First-principles data

solute Ag atom at the [001] symmetric tilt CSL boundary Σ17(410) in fcc Cu, 1 solute atom per 0.79 nm²
functional: r2SCAN
remark: not checked against measurements
ΔE_seg,FS from substitutional bulk Cu, solute in as-cleaved position, negative if bound: -0.72 eV